Task: estimate the r²SCAN molecular dynamics result for the recoil ejection of Mo from the surface of initially clean Mo(110) surface with H at a coverage of 21.5 × 10¹⁴ cm⁻² (0 K, 0.84 nm² cell, one trajectory: Mo kicked outward along the normal with 10.13 eV, 10 Mo-Mo and 4 Mo-H bonds to the surface, 1.17 Å below the topmost atom).
Answer: kinetic energy of the Mo along the normal (at 13.22 fs) 8.59 eV, kinetic energy of the Mo along the normal (at 23.97 fs) 7.85 eV, kinetic energy of the Mo along the normal (at 37.17 fs) 6.79 eV, kinetic energy of the Mo along the normal (at 52.57 fs) 5.55 eV, kinetic energy of the Mo along the normal (at 67.97 fs) 4.20 eV and kinetic energy of the Mo along the normal (at 85.57 fs) 2.59 eV